DFT results

[DFT (PBEsol)] VSnSe₄, two-dimensional crystal, -1.6% biaxial strain in its plane: electron work function = 5.3 eV
[DFT (PBE)] TiVS4, sheet: electron work function = 5.6 eV
[DFT (PBEsol)] BiNbSe₄, two-dimensional crystal, +0.75% uniaxial strain in its plane, at right angles to a shortest lattice vector: electron work function = 5.5 eV
[DFT (PBEsol)] ordered ReS₁.₅Se₀.₅, two-dimensional crystal (remark: doubtful): electron work function = 4.7 eV
[TPSS] C, two-dimensional crystal, +4.8% biaxial strain in its plane: electron work function = 4.5 eV
[DFT-LDA] TiPtSe2Te2, sheet (remark: doubtful): electron work function = 4.5 eV
[WC] ordered WTe₀.₇₅S₁.₂₅, two-dimensional crystal, -1.5% biaxial strain in its plane (remark: doubtful): electron work function = 4.9 eV
[DFT-LDA] GeSc₂Te₄, two-dimensional crystal, -1.2% biaxial strain in its plane (remark: doubtful): electron work function = 5.2 eV
[r2SCAN+rVV10] MnOBr, sheet: electron work function = 6.2 eV
[PBE+U] FeCrO4, sheet (remark: doubtful): electron work function = 7.5 eV
[WC] HfNbSe₄, two-dimensional crystal, +1% uniaxial strain in its plane, at right angles to a shortest lattice vector: electron work function = 5.1 eV
[DFT-LDA] NiSe, sheet: electron work function = 4.9 eV
[SCAN] NbSe₂, two-dimensional crystal, -1% uniaxial strain along a shortest lattice vector: electron work function = 5.6 eV
[MS2] FeBr2, sheet: electron work function = 5.4 eV
[DFT (PBEsol)] ZrSnTe4, sheet: electron work function = 5.2 eV
[DFT (PBE)] MoReTe₄, two-dimensional crystal: electron work function = 4.4 eV
[DFT (PBEsol)] NdLaBr4, sheet, +3% biaxial strain in its plane: electron work function = 3.9 eV
[DFT (PBE)] TaSnSSe3, sheet: electron work function = 5.3 eV
[DFT (PBE)] TaS₂, two-dimensional crystal: electron work function = 5.0 eV
[DFT (PBEsol)] Mo₂ReS₅Se, two-dimensional crystal (remark: doubtful): electron work function = 4.0 eV
[DFT (PBE)] FeSe, two-dimensional crystal, +1.5% biaxial strain in its plane (remark: doubtful): electron work function = 4.4 eV
[DFT (r2SCAN)] HfSnSe₂Te₂, two-dimensional crystal, +4.8% biaxial strain in its plane: electron work function = 6.0 eV
[DFT (PBEsol)] TiSe2, sheet: electron work function = 5.4 eV